| Formula | Symmetry | Functional | Remark | Mixing enthalpy with respect to P4/nmm MgGaN and P4/nmm MgGaP [meV/atom] |
|---|---|---|---|---|
| Mg4Ga4PN3 | I4mm | DFT (PBEsol) | doubtful: the cell and its end members may not have kept one structure | 102.8 |
| Mg2Ga2PN | Imma | DFT (PBEsol) | doubtful: the cell and its end members may not have kept one structure | 119.2 |